Formula  Space group  Case  Theory  Remark  Result
orthorhombic Y$_{3}$Ir  Pnma  -  r2SCAN, harmonic  -  lowest Γ-point optical phonon frequency (r2SCAN, negative if imaginary) -23 cm⁻¹; max. phonon frequency at q = 0 (r2SCAN, without NAC) 191 cm⁻¹; ω$_{min}$ at cell-doubling q-points (r2SCAN, negative if imaginary) 11 cm⁻¹; largest imaginary phonon frequency (r2SCAN, given as negative, 0 if none) -23 cm⁻¹; highest r2SCAN phonon frequency 193 cm⁻¹
trigonal ordered ZnSe$_{0.125}$S$_{0.875}$  P3m1  -  r2SCAN+rVV10  -  net magnetic moment μ 0.00 μB per atom
hexagonal Zr$_{2}$Ni$_{3}$Pd$_{6}$Sn  P6$_{3}$/mmc  -  r2SCAN  -  average volume per atom 15.0 A^3/atom
CaEr2S4  Pnma  -  HSE06  4f levels left out  calculated band gap 2.43 eV
trigonal CoIr  P$\bar{3}$m1  (0001) surface plane  r2SCAN  -  work function Φ 5.28 eV
hexagonal Zr$_{36}$Au$_{17}$C$_{18}$P  P$\bar{6}$m2  -  r2SCAN  -  net magnetic moment μ 0.00 μB per atom
RuCd2Cl6  C2/m, monoclinic  -  G0W0 from r2SCAN (with r2SCAN's spin-orbit coupling added)  -  calculated minimum direct band gap (G0W0+SOC) 3.17 eV; calculated offset of the smallest direct gap above the band gap in G0W0 with SOC 0.08 eV
monoclinic Ba$_{2}$PdGe  P2$_{1}$/m  -  r2SCAN  -  B$_{0}$ 34 GPa